Calculated properties

Q: What does DD-RSH-CAM give for a magnesium-for-yttrium substitution in rhombohedral FOY (remark: the host's gap may be too wide; this method missed its lab check)?
A: The E(+/−) - E_VBM is 2.97 eV and the E_CBM - E(+/−) is 5.55 eV.

Q: What does ωB97X-D3(BJ) give for gaseous RhH(OH)Cl(CO)2?
A: The dipole moment is 4.32 D.

Q: What does r²SCAN+rVV10 give for the reaction O-H* + Hf(NMe2)4 → O-Hf(NMe2)3* + HNMe2 (Hf(NMe2)4 = tetrakis(dimethylamido)hafnium) on amorphous InGaZnO₄ with 6.9 OH/nm² (1.16 nm² cell) (remark: one patch of a glass that a learned potential made; the slab has a lower form)?
A: The length of the new Hf-O bond in the product is 1.89 Å.

Q: What does ωB97X-D3(BJ) give for gaseous TiMeF3⁻ (doublet, anion of: trifluoro(methyl)titanium)?
A: The largest fluorine–titanium–fluorine bond angle is 126 °.

Q: What does scalar-relativistic Hartree-Fock give for a single gas-phase pair of neutral B atoms (lowest electronic state found, head-on collision, by centre-of-mass energy) (remark: not checked against measurements)?
A: The minimum approach distance at an energy of 1000 eV is 0.1627 Å and the minimum approach distance at an energy of 3000 eV is 0.0778 Å.

Task: estimate the DFT-r2SCAN result for Cl impurity at the Σ7 (321)[1̄11] symmetric tilt grain boundary of face-centered cubic Ir (substituting for Ir 0.5 Å from the boundary plane, one solute atom per 0.83 nm²) (remark: this method missed its lab check).
Answer: segregation energy ΔE_seg from a bulk Ir substitutional site (negative if bound) -1.45 eV

Task: estimate the DFT-r2SCAN result for Ag at the bcc Mo Σ13 (431)[1̄11] symmetric tilt boundary (substituting on the most open Mo site, one solute atom per 1.01 nm²) (remark: this method missed its lab check).
Answer: segregation energy ΔE_seg from a bulk Mo substitutional site (negative if bound) -0.73 eV

Task: estimate the HSE06-D3//r²SCAN+rVV10 result for imidazole adsorbed on bare monoclinic WO3(001) (coverage 0.92 per nm², intact).
Answer: adsorption energy E_ads (negative = exothermic) -1.54 eV